DFT results

formula, space group, system, method, result
ordered Sr0.5Ca0.5I2, P2/m, "biaxial ε_∥ = +1%, (100) plane", HISS+SOC, computed minimum direct band gap 4.795 eV
YKSe2, P-3m1, -, HSE06, volumetric mass density 4.024 g cm⁻³; ⟨d_NN⟩ 3.001 Å; lattice constant a 4.160 Å; c-axis lattice parameter 7.872 Å; K-site bond length averaged over the 6 nearest neighbours 3.355 Å